monoclinic ordered Zr0.5Ti0.5GeO4 in Cm, neutral O vacancy (site 2 of 8), 36-site supercell, all Δμ = 0 relative to the elemental phases
functional: r2SCAN+D3(BJ)
energy of formation: 3.38 eV

orthorhombic In2AlP3 in C2221, neutral P vacancy (next to 2 Al and 2 In), 24-site supercell, all Δμ = 0 relative to the elemental phases
functional: r2SCAN+D4
energy of formation: 3.56 eV